DFT results

formula & symmetry & method & m$_{e}$* [m_0] \\
\hline
Na3LiH4 & Pm-3m & PBEsol+D3(BJ) & 0.64 \\